First-principles data

1. a 5-layer stack of BN in Ab Ca Bc Ca Ab stacking, sites lettered from the bottom, anions in capitals: rev-vdW-DF2 (remark: not checked against measurements) E_VBM − E_vac (top side) -5.813 eV, CBM energy referenced to the top-surface vacuum level -1.622 eV
2. a 5-layer stack of WS2 in AbA BcB CbC BcB CaC stacking, sites lettered from the bottom, anions in capitals: HSE06 on r²SCAN+rVV10 geometries (remark: not checked against measurements) VBM at Γ relative to the vacuum level above -5.581 eV, layer-projected weight of the valence band maximum (VBM) on layer 1 from the bottom 4 %, layer-projected weight of the valence band maximum (VBM) on layer 2 from the bottom 23 %, layer-projected weight of the valence band maximum (VBM) on layer 3 from the bottom 36 %, layer-projected weight of the valence band maximum (VBM) on layer 4 from the bottom 29 %, layer-projected weight of the valence band maximum (VBM) on layer 5 from the bottom 8 %
3. 5-layer stack of WSe2 in AbA BcB CaC AbA CaC stacking, stacking listed bottom to top, anions in uppercase: rev-vdW-DF2 (remark: not checked against measurements) E_VBM − E_vac (top side) -5.076 eV, CBM energy referenced to the top-surface vacuum level -4.043 eV
4. antiparallel bilayer of MoS2 in AbA CbC stacking, stacking listed bottom to top, anions in uppercase: r²SCAN+rVV10 (remark: not checked against measurements) VBM at Γ relative to the vacuum level above -5.738 eV, layer-projected weight of the valence band maximum (VBM) on layer 1 from the bottom 50 %, layer-projected weight of the valence band maximum (VBM) on layer 2 from the bottom 50 %, EC(K) − E_vac,top -4.390 eV, layer 1 character of the conduction-band minimum (bottom layer = 1) 50 %, layer 2 character of the conduction-band minimum (bottom layer = 1) 50 %